Within RPBE on rescaled rev-vdW-DF2 geometries, interstitial carbon in the subsurface region of stepped Rh(211) (energetically most favourable site 2.15–4.3 Å into the slab, at 1.4 C atoms per square nanometre) (remark: the same calculation in rev-vdW-DF2 missed its lab check on pure metals) is found to have an absorption energy (μ_C = E(CH4) − 2 E(H2), gas-phase references, exothermic negative) of 2.30 eV and a ΔE relative to on-surface C of 1.07 eV.

subsurface nitrogen occupying an interstitial position in Mo(100) (energetically most favourable site 2.15–4.3 Å into the slab, at 1.3 N atoms per square nanometre) was studied in BEEF-vdW on rescaled rev-vdW-DF2 geometries (remark: the same calculation in rev-vdW-DF2 missed its lab check on pure metals), where its absorption energy of N relative to NH3(g) − 3/2 H2(g) (negative = exothermic) equals 1.28 eV.